Calculated properties

Crystal & Symmetry & measured & Functional & Result \\
\hline
monoclinic Ho$_4$O$_4$(BO$_3$)Cl & P2$_1$/c & - & r²SCAN+rVV10 & crystallographic density D$_x$ 7.71 g/cc; energy above the convex hull of competing phases -12 meV per atom \\
tetragonal AgGaSiSe$_4$ & I$\bar{4}$ & AgGaSiSe4 (orthorhombic): density 5.003 g/cm³ (180 K, calculated from X-ray cell) & r²SCAN+rVV10 & crystallographic density D$_x$ 4.97 g/cc; energy above the convex hull of competing phases -3 meV per atom; cohesive energy per atom 3.63 eV/atom \\